DFT results

At the r²SCAN level, a neutral Hf vacancy in HfZrO4 (space group P-4m2) (Hf-rich) shows a ΔEf of 15.14 eV. At the HSE level, a F(Se) center in CaCdSn₂Se₄ (space group P2/m, no. 10) (site 2n at 0.25 0.5 0.24) shows a transition level ε(+/0) measured from the VBM of 0.27 eV and a transition level ε(+/0) measured down from the CBM of 0.00 eV. At the r²SCAN level, a V(O)⁰ center in Sr₂Ta₂O₇ (strontium pyrotantalate) (space group Cmcm, no. 63) (site 4c at 0 0.65 0.25, O-rich) shows an unrelaxed defect formation energy of 6.64 eV and a change in net magnetic moment of 0.0 μB. According to r²SCAN, a dilute Nb dopant in YNi₂Ge₂ (space group I4/mmm, no. 139) (remark: it replaces Y; with a chemical potential of -2.53 eV for the replaced atom) has an E_sol relative to the pure solute element of 0.13 eV. At the r2SCAN with HSE06 band edges level, interstitial H in Rb2ZnH4 (space group Pnma) (in equilibrium with the phases into which the crystal would decompose) (remark: further charges may be stable) shows a formation energy E_f of the defect with charge +1 for a Fermi level at the top of the valence band of -1.05 eV, a formation energy E_f of the defect with charge 0 for a Fermi level at the top of the valence band of 2.24 eV and a formation energy E_f of the defect with charge -1 for a Fermi level at the top of the valence band of 5.39 eV. According to r²SCAN, the Na(Cu)-Cl(O) associate in Cu₂O (copper(I) oxide) (space group Pn-3m, no. 224) (remark: Cl_O–Na_Cu(-1) has rearranged away from the named sites; the host may rearrange around Cl_O(-1)) has a binding energy (positive if bound) for (Cl(O)-Na(Cu))⁻ from Cl(O)⁻ + Na(Cu)⁰ of 0.46 eV. At the r2SCAN+rVV10 level, LaSe₂S (space group Cmcm, no. 63) shows a calculated monolayer bandgap Eg of 0.00 eV. At the r2SCAN+rVV10 level, the (010) surface of HgZnSe2 (space group Pna21) (ending in Se over HgZn) shows a scalar surface stress ½ Tr f (positive if tensile) of 0.3 N/m. According to r2SCAN with HSE06 band edges, a Mo(Te) center in Zn₂MoO₄(TeO₃) (space group P2₁, no. 4) (in the growth that favours it most) has an energy of defect formation with the Fermi level at the gap centre of 1.82 eV. According to HSE, In on Ag's site in chalcopyrite AgInS2 (space group I-42d) (remark: further charges may be stable) has a transition level ε(2+/+) measured from the VBM of 1.43 eV and a transition level ε(2+/+) measured down from the CBM of 0.10 eV. According to r2SCAN+rVV10 with HSE06 band edges, a V(N) center in C₆H₃N₂SBr (space group P-1, no. 2) (site 2i at 0.31 0.73 0.94) has a number of unpaired electrons in the +1 charge state of 0.00, a number of unpaired electrons in the 0 charge state of 1 and a number of unpaired electrons in the -1 charge state of 0.00. According to r2SCAN+rVV10 with HSE06 band edges, a Nb(Hf) center in CsAgHfTe₃ (space group P2₁/m, no. 11) (in the growth that favours it most) has an energy of defect formation with the Fermi level at the gap centre of 0.55 eV. At the r²SCAN level, the (100) surface of Y2CdGe2 (space group P4/mbm) (ending in half a plane of Cd over Ge) shows a Δz of surface Cd (positive away from the slab center) of -0.10 Å. At the DD-RSH-CAM level, a Mn(Sc) center in Rb₂YScTe₄ (space group P2/m, no. 10) shows a transition level ε(0/-) measured from the VBM of 0.13 eV and a transition level ε(0/-) measured down from the CBM of 2.06 eV. According to r2SCAN+rVV10 with HSE06 band edges, Sr on Ag's site in CsAgO (space group I4/mmm) has a transition level ε(+/0) measured from the VBM of 2.21 eV and a transition level ε(+/0) measured down from the CBM of 0.53 eV. According to r2SCAN+rVV10, the (100) surface of Cs₂PtCl₄ (cesium tetrachloroplatinate) (space group P4/mmm, no. 123) (top layer a half-occupied layer of Cs, then 2 Cl, from the bulk band edges) has an EA of 2.01 eV. According to r²SCAN, a random substitutional alloy of Y₅Ge₂.₂₅In₀.₇₅ (space group P6₃/mcm, no. 193) has an enthalpy of formation of -0.82 eV atom⁻¹. At the r²SCAN level, the (010) β-NaFeO2-type magnesium silicon nitride surface (top layer N, then MgSi) shows a surface energy per unit area of 2.16 J m-2. At the r²SCAN level, Mnᵢ diffusion in θ-aluminum oxide (space group C2/m, no. 12) (q=+2, unpaired electrons: 5) shows a [0 1 0] migration barrier of 0.87 eV, an Em in the (2 0 -1) plane (upper bound) of 1.70 eV and an upper bound to the energy barrier for migration in three dimensions of 2.00 eV. According to r2SCAN+rVV10, the (010) In₅As₃S₃ surface (space group Pmm2, no. 25) (top layer InAs, then InAs and InS, from the bulk band edges) has an ionisation energy of 4.96 eV. At the r2SCAN with HSE06 band edges level, As vacancy in Ca3Al2As4 (space group C2/c) (site 8f at 0.15 0.09 0.94) (remark: further charges may be stable) shows a number of unpaired electrons in the +1 charge state of 0.00, a number of unpaired electrons in the 0 charge state of 1, a number of unpaired electrons in the -1 charge state of 0.00, a number of unpaired electrons in the -2 charge state of 1 and a number of unpaired electrons in the -3 charge state of 0.00. According to r²SCAN, the V(Sn)-N(O) associate in alpha-tin monoxide (space group P4/nmm, no. 129) has an energy of the lowest-lying structure found with net charge -3 and pair distance 4.24 Å, referenced to the closest pair of -0.83 eV and an energy of the lowest-lying structure found with net charge -3 and pair distance 4.41 Å, referenced to the closest pair of -0.59 eV. At the r²SCAN level, the (10-1) Ba₂CaUO₆ surface (space group P2₁/c, no. 14) (top layer O, then O) shows a Δz of surface O (positive away from the slab center) of -0.36 Å. According to r²SCAN, the (101) NiCu₂Zn₅ surface (space group I4/mmm, no. 139) (top layer a half-occupied layer of Zn, then Zn and Cu) has a vacuum work function of 4.31 eV. According to r2SCAN+rVV10 with HSE06 band edges, a Mn(Zn) center in Cd₂ZnTe₂Se (space group Cmc2₁, no. 36) (remark: further charges may be stable) has a number of unpaired electrons in the 0 charge state of 5. At the DD-RSH-CAM level, a V(Te) center in Y₂TeSe₂ (space group Immm, no. 71) (remark: further charges may be stable) shows a transition level ε(2+/+) measured from the VBM of 1.80 eV, a transition level ε(2+/+) measured down from the CBM of 0.62 eV, a transition level ε(+/0) measured from the VBM of 2.31 eV and a transition level ε(+/0) measured down from the CBM of 0.10 eV. At the HSE level, the (21-30) stillwellite-type BaBAsO₅ surface (top layer O (out of BaAsO), then O, BaAs (out of Ba₂BAs₂O), O, O (out of BO₂), O (out of BaAsO), O, BaBAs (out of Ba₂BAs₂O), BO (out of BO₂), 2 O, O, O, O, O, BO (out of BO₂) and BaAsO, from the bulk band edges) shows an EA of 2.22 eV. At the r²SCAN level, the (010) surface of CaMg2Ga (space group Cmcm) (ending in Ca over 2 Mg) shows a vacuum work function of 2.74 eV. According to HSE, diffusion of the Be(Ga)-V(Ga) complex in zincblende gallium phosphide (space group F-43m, no. 216) (q=-4) (remark: The guest and the vacancy have formal charges of one sign, so they may repel, and be kept together only by the definition) has a three-dimensional migration energy of 2.20 eV and an energy of the highest saddle point for an impurity jump of 2.20 eV. According to r2SCAN+U, the (100) MgMo₂O₅ surface (space group Cmcm, no. 63) (top layer MgMo₂O₅, then MgMo₂O₅) has a surface energy per unit area of 0.89 J m-2. According to r2SCAN+rVV10 with HSE06 band edges, a V(Sr) center in Rb₂SrThS₄ (space group P2/m, no. 10) (remark: further charges may be stable) has a transition level ε(3+/2+) measured from the VBM of 0.23 eV, a transition level ε(3+/2+) measured down from the CBM of 2.97 eV, a transition level ε(-/2-) measured from the VBM of 1.41 eV and a transition level ε(-/2-) measured down from the CBM of 1.79 eV. At the r²SCAN level, the (001) surface of NaGaH₄ (sodium gallium hydride) (space group Cmcm, no. 63) (top layer H, then NaGaH₂) shows a Δz of surface H (positive away from the slab center) of 0.03 Å.